Q: What does DFT (r2SCAN) give for BaCu3Al2 (space group #63)?
A: The resistivity times mean free path along worst axis is 25.7 ×10⁻¹⁶ Ω m².

Q: What does DFT (r2SCAN) give for BaPt2Ge (space group #59)?
A: The resistivity times mean free path along worst axis is 90.7 ×10⁻¹⁶ Ω m².

Task: estimate the DFT (r2SCAN) result for AgPdCl2F4 (space group #2).
Answer: resistivity times mean free path along worst axis 129 ×10⁻¹⁶ Ω m² and spin polarisation of current -94 %

Task: estimate the DFT (r2SCAN) result for AgBi2IrO8 (space group #65).
Answer: resistivity times mean free path along worst axis 77.0 ×10⁻¹⁶ Ω m²